First-principles data

Calculations on NiPt3O6 [Cmmm] with r2SCAN+U yield a minimum platinum–oxygen bond distance d_min of 1.96 angstrom and a minimum nickel–oxygen bond distance d_min of 2.15 angstrom.

Calculations on SrLaMgNbO6 [I-4] with DFT-r2SCAN yield a powder d_eff of 2.75 pm/V, a max. d_SHG (all polarizations parallel) of 3.76 pm/V and a nonlinear optical Miller delta δM of 0.070 pm/V.